DFT results

## trigonal Al3PAs2 [P3m1], uniaxially strained by -1% along [1-100]
r2SCAN results
computed band gap: 1.62 eV

## trigonal CsKBiF6 [P3m1]
HSE06 results
remark: doubtful: the average over energy may be far from the value at the Fermi level itself, and can even change the other way
density of states within about 0.4 eV of the Fermi level: 0.291 states/eV per atom

## tetragonal Al2TeSe4 [I4/m], under 1 GPa
DD-PBE0 results
computed smallest direct gap: 2.451 eV

## Ti3Mo2Al [P4/mmm]
BEEF-vdW results
density of states within about 0.4 eV of the Fermi level: 1.066 states/eV per atom